Simulation summary

r²SCAN+rVV10 gives the band of the bend of OH bonded to Hf and Si (mixed with the bend of OH bonded to Si; motion of the slab's own bonds; 2 modes per cell) at the reacting site before the step Hf-O-H* + SiH3(NiPr2) → Hf-O-SiH3* + HNiPr2 (earlier: HfCl4 binds at O-H and loses Cl as HCl, then H2O replaces the grafted group's Cl with OH, releasing HCl (three times)) on OH-terminated α-cristobalite SiO2(101) with 4.9 single Si-OH groups per nm² (simulation cell of 1.6 nm²) (remark: not checked against measurements) an I_IR per cell (E ⊥ surface) of 16 km/mol.